PET-MAD-S 1.6 (machine-learned potential) gives LuFrS2 (P63/mmc, hexagonal) a lowest optical phonon at the zone centre (negative if imaginary) of 28.15 cm⁻¹.

PET-OMat-S (machine-learned potential) gives SnCrMn2 (F-43m, cubic) a lowest optical phonon at the zone centre (negative if imaginary) of 158.3 cm⁻¹.

DFT-LDA predicts that CdAgLaSb2 (P3m1, trigonal) (under 4 GPa) has a lowest optical phonon at the zone centre (negative if imaginary) of 48.26 cm⁻¹.

r²SCAN gives SnCd4Se5 (I4/mmm, tetragonal) (uniaxially strained by +2% along [110], zero transverse strain) a lowest optical phonon at the zone centre (negative if imaginary) of 28.61 cm⁻¹.